Computed values

YScP2O8 in I-4m2 by HSE06 (remark: doubtful: it includes the strain energy of another functional's geometry) → mixing energy relative to YPO₄ and ScPO₄ in the I41/amd structure 18.53 meV/atom